Calculated properties

formula & case & method & remark & thermochemical threshold energy at 0 K [eV] \\
\hline
gas-phase dissociative electron attachment e⁻ + Nb(NtBu)H → NbH + NtBu⁻ & - & r2SCAN-D4//ωB97X-D3(BJ) & not checked against measurements & 4.96 \\
electron-impact ion-pair formation from gas-phase FSO$_{3}$H yielding SO$_{2}$F⁺ and OH⁻ & parent molecule: fluorosulfonic acid & r2SCAN-D4//ωB97X-D3(BJ) & not checked against measurements & 12.75 \\
gas-phase dissociative electron attachment e⁻ + Mo(EtCp) → Mo + EtCp⁻ & - & ωB97M-V//ωB97X-D3(BJ) & not checked against measurements & 0.59 \\
gas-phase ion-pair formation e⁻ + BF3(py) → BF2(py)⁺ + F⁻ + e⁻ & py: pyridine & PBE0-D3(BJ)//ωB97X-D3(BJ) & not checked against measurements & 8.39 \\
O-atom loss on electron ionization of gaseous MoO$_{2}$F$_{2}$ (products: MoOF$_{2}$⁺ + O + 2 e⁻) & - & B2GP-PLYP-D3(BJ)//ωB97X-D3(BJ) & not checked against measurements & 16.03 \\
dissociative electron attachment to gas-phase Cr(PF$_{3}$)$_{2}$ forming PF$_{3}$⁻ and Cr(PF$_{3}$) & - & ωB97M-V//ωB97X-D3(BJ) & not checked against measurements & 0.67 \\
gas-phase dissociative electron attachment e⁻ + SnPhCl3 → SnPhCl2 + Cl⁻ & - & ωB97M-V//ωB97X-D3(BJ) & not checked against measurements & 0.18 \\
gas-phase dissociative ionization e⁻ + SiMe3(dmae) → SiMe3 + dmae⁺ (rearranged) + 2 e⁻ & dmae: 2-dimethylaminoethoxo & r2SCAN-D4//ωB97X-D3(BJ) & not checked against measurements & 9.73 \\